Calculations on CuPt-ordered GaInAs₂ with DFT (PBE) yield a mass density of 5.198 g/cm³, an avg. NN distance r_NN of 2.539 Å, an a-axis length of 4.223 Å, a c-axis lattice parameter of 20.75 Å and a mean distance d_avg of the 4 nearest atoms from the As site of 2.590 Å.
Calculations on Ni₆FeMn in #123 with vdW-DF-C09 yield a near-Fermi-level density of states (DOS, window half-width ≈ 0.2 eV) of 0.777 states/eV per atom, a spin polarization near the Fermi level of -29.32 % and a maximum site-projected spin moment of 3.187 μ_B.
With MACE-MPA-0 (machine-learned potential), we obtain for TiSi₂O₆ in #21 (remark: without LO-TO splitting) a highest Γ-point phonon frequency of 1098 cm⁻¹.
Calculations on HfTi₂BaO₆ in #155 (at 6 GPa) with DFT (PBEsol) yield an a-axis length of 5.538 Å, a c-axis lattice parameter of 13.03 Å, a mass density of 7.306 g/cm³ and an avg. NN distance r_NN of 2.013 Å.
Calculations on Ta₂AlLaS₈ in #8 (-1% equibiaxial strain in (001)) with PET-OMat-S (machine-learned potential) yield a mean atomic volume of 23.9 A^3/atom.
Calculations on TaNbO5 in I4mm (at 2 GPa) with DFT (PBEsol) yield an electron effective mass m* of 0.38 m0.
Calculations on Ga₅P₃As₂ in #160 with DFT (LDA) yield a hole conductivity effective mass (directional harmonic mean) of 0.122 m0.
Calculations on Pt2S2SeTe in C2/m (+1% uniaxial strain along [010]) with DFT (LDA) yield a near-Fermi-level density of states (DOS, window half-width ≈ 0.4 eV) of 0.238 states/eV per atom.